Q: What does DFT-PBEsol give for PbSnCaSrO6 (space group I-4, no. 82) (remark: doubtful: the cell and its end members may not have kept one structure)?
A: The E_mix (ref. SrCaSn2O6 and SrCaPb2O6, both I-42m) is 4.962 meV atom⁻¹.